Simulation summary

With DFT-r2SCAN, we obtain for orthorhombic NbCo$_2$B in Pnma a hyperbolic bandwidth of 0.00 eV, a CIELAB chroma of 2, a CIELAB L* of 81, an a* of 1, a b* (yellowness/blueness) of 2 and a solar-weighted absorptance of a planar surface of 40 %. Calculations on hexagonal Ni$_3$InGe$_2$ in P6/mmm with DFT-r2SCAN yield a hyperbolic bandwidth of 0.00 eV, a CIELAB chroma of 21, a CIELAB L* of 80, an a* of -1, a b* (yellowness/blueness) of 21 and a minimum plasma energy over polarizations of 3.36 eV. With r2SCAN+rVV10, we obtain for hexagonal Ho$_{10}$Tl$_3$Bi$_3$ in P$\bar{6}$2m a hyperbolic bandwidth of 0.00 eV, a CIELAB chroma of 1, a CIELAB L* of 75.1, an a* of 0.00, a b* (yellowness/blueness) of 1 and a minimum plasma energy over polarizations of 1.23 eV. Calculations on tetragonal ZnSiBi$_2$ in P$\bar{4}$m2 with r2SCAN+rVV10 yield a hyperbolic bandwidth of 0.00 eV, a CIELAB chroma of 8, a CIELAB L* of 70, an a* of 0.00, a b* (yellowness/blueness) of -8 and a minimum plasma energy over polarizations of 1.64 eV.